Calculated properties

Q: What does hybrid DFT (HSE06) give for a Si dangling bond (backed by two Si and one Ge, a centre of the Pb family) near the interface of SiO2 on Si0.75Ge0.25(001) strained to Si (0.9 Å into the Si0.75Ge0.25 from interface 1, total charge +1, reaction: Si-H + H in a bond of the channel → bare Si + H2) (remark: one path at one site in one model; the reactants have a lower arrangement; this method missed its lab check)?
A: The energy of the initial state relative to the neutral dangling bond alone, H2 in the gas and a hole at the valence edge of Si0.75Ge0.25 is -0.03 eV.